DFT results

Si–H bond cleavage in Si(SiH3)3-H (Si cluster model) by H2O in aqueous solution, 3 further explicit waters, in pure water, associative path | ωB97M-V/C-PCM//B3LYP-D4 (remark: this method missed its lab check; the change with temperature is unreliable) | log₁₀(k_TST/s⁻¹) per bond (pure H₂O, 80 °C) -11.5 | log₁₀(k_TST/s⁻¹) per bond (pure H₂O, 160 °C) -8.5